CoCu in Pm-3m; HSEsol; calculated band gap: 0.0 eV
C6H8O4 in P1, 4 GPa; PBEsol+D3(BJ) (remark: doubtful: the cell's symmetry or starting geometry may have kept it from a lower structure); calculated band gap: 3.0 eV
Cd3HgSe4 in Pm, -3.6% biaxial strain in the (100) plane, other dimensions held; r²SCAN; calculated band gap: 0.6 eV
Ag2HgSiSe2Te2 in Pm; HSE06; calculated band gap: 0.6 eV
In4Al3NAs6 in R3m, keeping the Ga4Al3NAs6 lattice; r²SCAN; calculated band gap: 0.0 eV
FeSnPb in Ima2, ↑↓↑↓ spin stacking of (110) planes; r²SCAN; calculated band gap: 0.0 eV
MoIrNi in P21/m, -0.5% biaxial strain in the (001) plane; LDA; calculated band gap: 0.0 eV
InBi in P4/mmm, at 2 GPa; HSE06; calculated band gap: 0.0 eV